Simulation summary

Cu₂HgGeTeS₂Se (Cm, monoclinic) by PET-MAD-S 1.6 (machine-learned potential) → bulk modulus K 59 GPa
MgAl₂SnO₆ (R3, rhombohedral), +0.5% biaxial strain parallel to (0001) by r²SCAN → strain-induced change in total energy 0.733 meV per atom, mean in-plane stress σ_∥ (positive = tensile) 2.406 GPa
ScGa₂ (P6/mmm, hexagonal) by HSE03 → average DOS within approximately ±0.2 eV of the Fermi level 0.365 states/eV per atom, mean carrier speed at the Fermi energy 5.891 10⁵ m/s
BaGa₂Se₂Te₂ (Cccm, orthorhombic) by HISS (remark: without LO-TO splitting) → highest phonon wavenumber at q = 0 (without LO–TO splitting) 277 cm⁻¹
Sr₂CdI₆ (P3̄1m, trigonal), under 4.5 GPa by LDA → mean atomic volume 33.4 Å³ per atom
AgIn₂PSe₂ (I4̄m2, tetragonal), -0.5% biaxial strain parallel to (001) by optPBE-vdW → strain-induced change in total energy 0.239 meV per atom, mean in-plane stress σ_∥ (positive = tensile) -0.263 GPa
Ti₃Cu₂ (I4/mmm, tetragonal) by PBEsol → lowest q = 0 optical phonon frequency ν_opt (minus sign if imaginary) 152.9 cm⁻¹
SrZn₂Cl₂F₄ (Cm, monoclinic) by DD-RSH-CAM → calculated E_gap 8.95 eV
CsRbS (F4̄3m, cubic) by PBEsol → electron effective mass m* 0.34 m0
Mo₄AuC₂As (P6̄m2, hexagonal) by HSE06 → calculated E_gap 0.00 eV
MgCdSn₂Sb₄ (I4̄, tetragonal) by PET-OMat-S (machine-learned potential) (remark: without LO-TO splitting) → highest phonon wavenumber at q = 0 (without LO–TO splitting) 236 cm⁻¹
Cs₄KCuO₂S (P4/mmm, tetragonal) by PBEsol → formation enthalpy -1.05 eV atom⁻¹
MgTiO₃ (Cmcm, orthorhombic), in the MgGeO₃ lattice by HSE06 → calculated lowest direct band-gap energy E_dir 3.574 eV; vs observed: unstrained MgTiO3 (R-3): band gap = 3.7 eV (298 K)
LaAg₂GeSi (I4mm, tetragonal) by PBEsol → bulk modulus K 100 GPa
TeSe₃O₁₂ (P2, monoclinic) by r²SCAN → lowest q = 0 optical phonon frequency ν_opt (minus sign if imaginary) 77.35 cm⁻¹, average high-frequency dielectric constant 4.459, static refractive index n(0) averaged over directions 2.112
TiTaWRh (F4̄3m, cubic) by r²SCAN → mean atomic volume 15.7 Å³ per atom